Simulation summary

DFT-r2SCAN predicts that Cr3PoTe3 in Cm has a self-consistent anisotropy field in r2SCAN of 4.3 T, a self-consistent magnetic hardness κ in r2SCAN of 1.81, a self-consistent bound on the energy product in r2SCAN of 84 kJ/m³ and a magnetisation μ0M in r2SCAN of 0.65 T.